DFT results

## Pb4SnS3Se2 [Imm2]
LDA results
volume: 25.8 Å³/atom

## rhombohedral Zn2AlBiO6 [No. 146], (11-20) biaxial strain, ε = -1%
PBEsol results
remark: without LO-TO splitting
maximum zone-center phonon frequency (no LO-TO splitting): 616 cm^-1

## tetragonal Pd2Au [No. 139]
EAM (force field) results
remark: without LO-TO splitting
maximum zone-center phonon frequency (no LO-TO splitting): 169 cm^-1

## NiCo5 [P2/m]
PBEsol results
E_form: 0.01 eV/atom

## Sr2AuSb [P4/mmm]
PBEsol results
remark: without LO-TO splitting
maximum zone-center phonon frequency (no LO-TO splitting): 149 cm^-1

## tetragonal BaLaS2F [No. 129], (100) biaxial strain, ε = -0.5%
r²SCAN+D4 results
volume: 25.8 Å³/atom

## HfAu [P4/nmm], on the lattice of TaAu
MACE-MPA-0 (machine-learned potential) results
remark: without LO-TO splitting
maximum zone-center phonon frequency (no LO-TO splitting): 180 cm^-1

## orthorhombic Ba3MgO4 [No. 65]
MACE-MPA-0 (machine-learned potential) results
softest optical mode frequency at q = 0 (negative if unstable): -180.6 cm^-1

## TaW5Mo2 [I4/mmm]
HSE06 results
E_form: -0.06 eV/atom

## monoclinic BaCa4Te5 [No. 12], (001) biaxial strain, ε = -1.5%
r2SCAN results
calculated electronic band gap: 1.82 eV

## trigonal ScAlPAs [No. 156]
r2SCAN results
remark: without LO-TO splitting
maximum zone-center phonon frequency (no LO-TO splitting): 420 cm^-1

## rhombohedral ScInN2 [No. 166]
mTASK results
effective mass of electrons: 0.73 m0